First-principles data

| Formula | Case | Functional | Remark | Shortest distance from the molecule's H to the surface's H [Å] | Net Bader charge of the adsorbed molecule [e] |
|---|---|---|---|---|---|
| amorphous SiO2 with 4.1 OH per nm², carrying the product of O-H* + Mo(C6H6)2 → O-Mo(C6H6)(C6H6·H)* | H2 adsorbed, 1.45 nm² surface unit cell | r²SCAN+rVV10 | one patch of a glass that a learned potential made; the precursor's own reaction is doubtful; the slab has a lower form | 2.26 | 0.00 |